Simulation summary

[DFT-HSE06] TiPdZnAl (F-43m, No. 216), (110) facet, 6.5 Å slab: work function Φ = 4.39 eV